DFT results

formula, method, C11 [GPa], C12 [GPa], C13 [GPa], C22 [GPa], C23 [GPa], C33 [GPa]
double perovskite Sr2MnUO6, r2SCAN+U, 190, 86.4, 91.3, 176, 86.6, 178